| Compound | Space group | Case | Theory | Remark | Net spin on all the B atoms [electrons] | Net spin on all the H atoms [electrons] | Net spin on all the N atoms [electrons] | Net spin on all the Si atoms [electrons] |
|---|---|---|---|---|---|---|---|---|
| beta-silicon nitride | P63/m | H_{i}–B_{Si} complex, charge state -1, total spin 1/2, approximate point group C1 | PBEsol on HSE06 geometries | this charge is never the stable one | 0.00 | 0.75 | 0.24 | 0.01 |